{"compound": "Ba2SnS4", "space_group": "P21/c", "method": "r2SCAN+U ΔSCF, scaled to measurement", "estimated E_abs (Ce³⁺, lowest 4f→5d) [eV]": 2.87}
{"compound": "SrK₄I₆", "space_group": "R3̄c", "method": "r2SCAN+rVV10", "G [GPa]": 6, "E [GPa]": 16}
{"compound": "(101̄1)-oriented PtGe₆₄ surface", "space_group": "R3̄m", "method": "DFT-r2SCAN", "surface energy [J m-2]": 0.97}
{"compound": "Al₅La₃O₁₂ garnet", "method": "HSE06+D3", "calculated band gap [eV]": 5.23}
{"compound": "(331)-oriented SnW₃₁ surface", "space_group": "Fm3̄m", "method": "DFT-r2SCAN", "surface energy [J m-2]": 3.55}
{"compound": "InZnAgTe₃", "space_group": "Cm", "method": "DFT-r2SCAN", "bulk elastic modulus [GPa]": 44}
{"compound": "Eu2TiO4", "space_group": "I4/mmm", "system": "(001) surface", "method": "RPBE", "RPBE ΔE_ads(*O) [eV]": 2.39, "adsorption energy of CO calculated with the RPBE functional [eV]": -0.40, "E_ads(O) − E_ads(CO) (RPBE) [eV]": 2.79}
{"compound": "GeSeS", "space_group": "P2₁/c", "experimental value": "GeSeS (α): density = 4 g/cm³", "method": "DFT-r2SCAN", "ρ_calc [g/cm3]": 3.35, "signed distance to the hull of all other phases (positive above) [meV per atom]": 4, "E_coh per atom [eV per atom]": 3.48}
{"compound": "(100)-oriented KRbCO₃ surface", "space_group": "P2₁/c", "method": "DFT-r2SCAN", "surface energy [J m-2]": 0.37}
{"compound": "AlAgMg", "space_group": "Amm2", "method": "DFT-r2SCAN", "calculated band gap [eV]": 0.00}
{"compound": "In₄Sb₂Se₉", "space_group": "P2₁/m", "method": "r2SCAN+rVV10", "magnetic moment per atom [μB per atom]": 0.00}
{"compound": "Sc₄Sb₂O", "space_group": "I4/mmm", "method": "r2SCAN+rVV10", "bulk elastic modulus [GPa]": 94}
{"compound": "BiKO₂", "space_group": "C2/c", "method": "DFT-HSE06", "calculated band gap [eV]": 2.72}
{"compound": "(211)-oriented Ir₆Sr₄O₁₉ surface", "space_group": "I23", "method": "DFT-PBEsol", "surface energy [J m-2]": 1.17}
{"compound": "AlLuO₃ perovskite", "method": "DFT-HSE06", "calculated band gap [eV]": 7.74}
{"compound": "Ca₇Sb₃O₂", "space_group": "I4/mmm", "method": "r2SCAN+rVV10", "particle elongation (Gibbs–Wulff construction)": 1, "equilibrium crystal shape (ECS) flatness": 1.07, "area fraction of the dominant facet family in the Wulff shape [%]": 25, "mean surface energy of the equilibrium morphology [J m-2]": 0.709, "formation energy E_f of 5 nm NPs [eV per atom]": -1.733, "Wulff crystal sphericity": 0.93}
{"compound": "V₂MgO₅", "space_group": "Cmcm", "method": "r2SCAN+rVV10", "formation energy [eV per atom]": -2.77}
{"compound": "Nb3N", "space_group": "Pnma", "system": "interstitial O", "method": "DFT-r2SCAN", "interstitial oxygen binding energy [eV]": 3.07, "change in cell volume induced by one extra oxygen atom [Å³]": 7.8, "change in the cell's net magnetic moment due to a single oxygen interstitial [Bohr magnetons]": 0.00}
{"compound": "(211)-oriented ReYB₄ surface", "space_group": "Pbam", "method": "r2SCAN+rVV10", "work function [eV]": 4.20}
{"compound": "WSn₇Ag₁₆Se₁₆S₈", "space_group": "Pm", "method": "r2SCAN+rVV10", "G [GPa]": 9, "E [GPa]": 25}
{"compound": "BiLi₂Na", "space_group": "P3̄m1", "method": "r2SCAN+rVV10", "formation energy [eV per atom]": -0.58}
{"compound": "V₈MgCa₇O₁₆", "space_group": "C2/m", "method": "DFT-r2SCAN", "formation energy [eV per atom]": -2.69}
{"compound": "InCuSiTe₄", "space_group": "I4̄", "method": "r2SCANh", "calculated band gap [eV]": 1.88}
{"compound": "SnHf₃O₈", "space_group": "P2", "method": "DFT-r2SCAN", "equilibrium crystal shape (ECS) flatness": 1.12, "area fraction of the dominant facet family in the Wulff shape [%]": 32, "Wulff crystal sphericity": 0.92}